Computed values

DFT-PBEsol gives LiBr [Pm-3m] an average electronic part of the relative permittivity of 3.763, a static refractive index n(0) averaged over directions of 1.940 and an extraordinary minus ordinary refractive index of 0.000. Experiment gives LiBr (Fm-3m) an electronic permittivity of 3.04. Experiment gives LiBr (rocksalt, Fm-3m) a refractive index of 1.78 (single crystal).